{"compound": "titanium molybdenum carbide TiMoC", "space_group": "I-4m2", "system": "(100)-oriented surface, 6.3 Å film", "method": "r²SCAN", "surface energy [J/m2]": 2.23}
{"compound": "Mg3STe2(11-20) slab", "space_group": "P3m1", "system": "6.5 Å film", "method": "SevenNet-l3i5 (machine-learned potential)", "surface energy [J/m2]": 0.31}
{"compound": "Cu3Au-type Pt3Ti(111) slab", "system": "11.3 Å film", "method": "MEAM (force field)", "surface energy [J/m2]": 2.22}
{"compound": "ordered Ga0.5Al0.5As(11-20) slab", "space_group": "P3m1", "system": "4.0 Å film", "method": "PET-MAD-S 1.6+D3(BJ) (machine-learned potential)", "surface energy [J/m2]": 0.73}
{"compound": "potassium magnesium antimonide KMgSb", "space_group": "P6_3mc", "system": "(10-10)-oriented surface, 4.2 Å film", "method": "PBEsol", "surface energy [J/m2]": 0.41}
{"compound": "tantalum nickel silicide TaNiSi", "space_group": "F-43m", "system": "(110)-oriented surface, 9.9 Å film", "method": "PET-OMat-S (machine-learned potential)", "surface energy [J/m2]": 1.73}
{"compound": "Nb(111) slab", "space_group": "Im-3m", "system": "6.7 Å film", "method": "optB88-vdW", "remark": "doubtful: it includes the strain energy of another functional's geometry", "surface energy [J/m2]": 2.55, "experiment": "Nb (Im-3m): mean surface energy 2.1 J/m² (high temperature, printed temperature unit doubtful)"}
{"compound": "HfO2", "space_group": "P42/nmc", "system": "(100) surface, 8.9 Å film", "method": "PBEsol", "surface energy [J/m2]": 1.65}
{"compound": "Y3Al2", "space_group": "P42/mnm", "system": "(100) surface, 12.4 Å film", "method": "r²SCAN", "remark": "doubtful: it includes the strain energy of another functional's geometry", "surface energy [J/m2]": 1.29}
{"compound": "ordered ZnS0.5Se0.5(11-20) slab", "space_group": "R3m", "system": "7.8 Å film", "method": "PET-OMat-S (machine-learned potential)", "surface energy [J/m2]": 0.32}
{"compound": "TaMo4 intermetallic", "space_group": "Fmmm", "system": "(010)-oriented surface, 4.5 Å film", "method": "SevenNet-l3i5 (machine-learned potential)", "surface energy [J/m2]": 2.05}
{"compound": "NbMo2 intermetallic", "space_group": "P-3m1", "system": "(0001)-oriented surface, 14.0 Å film", "method": "rVV10", "remark": "doubtful: it includes the strain energy of another functional's geometry", "surface energy [J/m2]": 3.38}
{"compound": "ordered Ge0.5Si0.5O2(001) slab", "space_group": "P2_1", "system": "21.1 Å film", "method": "PBEsol", "surface energy [J/m2]": 1.58}
{"compound": "Ge2SnTe3(010) slab", "space_group": "Cm", "system": "4.3 Å film", "method": "r²SCAN", "remark": "doubtful: it includes the strain energy of another functional's geometry", "surface energy [J/m2]": 0.20}
{"compound": "Mg3Zn2O5", "space_group": "Immm", "system": "(010) surface, 8.6 Å film", "method": "MACE-MPA-0 (machine-learned potential)", "surface energy [J/m2]": 0.71}
{"compound": "strontium nickel germanide SrNi2Ge2", "space_group": "I4/mmm", "system": "(101)-oriented surface, 11.5 Å film", "method": "LDA", "remark": "doubtful: it includes the strain energy of another functional's geometry", "surface energy [J/m2]": 1.27}
{"compound": "hafnium tungsten oxide HfWO4", "space_group": "P4/mmm", "system": "(101)-oriented surface, 8.6 Å film", "method": "LDA", "remark": "doubtful: it includes the strain energy of another functional's geometry", "surface energy [J/m2]": 1.35}
{"compound": "C2SiTa(11-20) slab", "space_group": "P6_3mc", "system": "8.1 Å film", "method": "PBE", "surface energy [J/m2]": 1.81}
{"compound": "PdSn4", "space_group": "Ccce", "system": "(110) surface, 11.2 Å film", "method": "PET-OMAD-S (machine-learned potential)", "surface energy [J/m2]": 0.65}
{"compound": "zinc blende GaN(110) slab", "system": "11.1 Å film", "method": "PBEsol", "surface energy [J/m2]": 1.95}
{"compound": "ordered TiSi0.5Ge1.5(100) slab", "space_group": "C2", "system": "4.3 Å film", "method": "rev-vdW-DF2", "remark": "doubtful: it includes the strain energy of another functional's geometry", "surface energy [J/m2]": 1.34}
{"compound": "rock salt CNb(001) slab", "system": "6.7 Å film", "method": "PBEsol", "surface energy [J/m2]": 1.70, "experiment": "CNb (Fm-3m): mean surface energy 2.35 J/m²"}
{"compound": "ordered Ga0.5Al0.5Sb0.75As0.25(11-20) slab", "space_group": "R3m", "system": "6.5 Å film", "method": "PET-OMAD-S (machine-learned potential)", "surface energy [J/m2]": 0.57}
{"compound": "AgCuSn intermetallic", "space_group": "I4/mmm", "system": "(001)-oriented surface, 12.8 Å film", "method": "LDA", "remark": "doubtful: it includes the strain energy of another functional's geometry", "surface energy [J/m2]": 0.69}
{"compound": "niobium arsenide NbAs2", "space_group": "C2/m", "system": "(100)-oriented surface, 12.2 Å film", "method": "PBE", "remark": "doubtful: it includes the strain energy of another functional's geometry", "surface energy [J/m2]": 1.46}
{"compound": "ordered Ta0.5Nb0.5C(110) slab", "space_group": "P4/mmm", "system": "6.7 Å film", "method": "MACE-MPA-0 (machine-learned potential)", "surface energy [J/m2]": 1.81}
{"compound": "Li4Mg intermetallic", "space_group": "C2/m", "system": "(100)-oriented surface, 6.8 Å film", "method": "SevenNet-0 (machine-learned potential)", "surface energy [J/m2]": 0.37}
{"compound": "beta-Sn3N4", "space_group": "P63/m", "system": "(0001) surface, 6.9 Å film", "method": "PET-OMAD-S (machine-learned potential)", "surface energy [J/m2]": 1.32}
{"compound": "θ-Al2O3", "space_group": "C2/m", "system": "(001) surface, 16.5 Å film", "method": "BLYP", "remark": "doubtful: it includes the strain energy of another functional's geometry", "surface energy [J/m2]": 1.47, "experiment": "Al2O3 (phase not stated): mean surface energy 0.905 J/m² (polycrystal)"}
{"compound": "titanium oxide TiO2", "space_group": "P6_222", "system": "(10-11)-oriented surface, 7.8 Å film", "method": "PBEsol", "surface energy [J/m2]": 0.28, "experiment": "TiO2 (rutile, P42/mnm): mean surface energy 2.2 J/m² (anhydrous surface)"}
{"compound": "cotunnite-type F2Pb(010) slab", "system": "7.7 Å film", "method": "PBEsol", "surface energy [J/m2]": 0.25}
{"compound": "rh-In2O3(0001) slab", "system": "9.8 Å film", "method": "SevenNet-l3i5 (machine-learned potential)", "surface energy [J/m2]": 0.99}